Crystal	Space group	Method	Remark	Bulk over shear modulus	Longitudinal sound speed [km/s]	Transverse sound speed [km/s]	Mean sound speed [km/s]	Debye temperature [K]	Minimum lattice thermal conductivity [W/(m K)]
Sc4VRu5	P4/mmm	r²SCAN	metallic, and in good metals electrons carry most of the heat	2.33	5.86	3.06	3.43	408	1.1
MnCo5Ga6	Immm	r²SCAN	metallic, and in good metals electrons carry most of the heat	2.39	5.40	2.80	3.13	406	1.2
Ba2BiZnO6	Fm-3m	r²SCAN	metallic, and in good metals electrons carry most of the heat	2.58	4.71	2.38	2.67	327	0.89
Mg2Al2Te5	P-3m1	r2SCAN+rVV10	-	1.78	3.48	1.97	2.19	211	0.43
TbCoGe	Pnma	r²SCAN	metallic, and in good metals electrons carry most of the heat	1.29	4.10	2.53	2.80	319	0.75
MgZrRh	Pnma	r²SCAN	metallic, and in good metals electrons carry most of the heat	2.69	5.03	2.51	2.81	319	0.81
MnCo4Ni4	I4/mmm	r²SCAN	metallic, and in good metals electrons carry most of the heat	2.20	6.02	3.20	3.58	480	1.4
BaCuN	C2/c	r²SCAN	-	2.56	3.91	1.98	2.22	241	0.58
fcc erbium trihydride	-	r²SCAN	metallic, and in good metals electrons carry most of the heat	3.15	4.19	1.98	2.23	330	1.1
SrZnAs2O7	P2_1/c	r²SCAN	-	1.85	4.85	2.72	3.03	376	1.0
TaNSe	R-3m	r2SCAN+rVV10	-	1.88	3.48	1.94	2.16	252	0.63
HfTi3	Pmmn	r²SCAN	metallic, and in good metals electrons carry most of the heat	2.15	5.07	2.72	3.03	341	0.83